DFT results

InGa4As4Sb in Cm by HSE12 → calculated E_gap 0.97 eV
BaSrAgBi in F-43m by WC → calculated E_gap 0.00 eV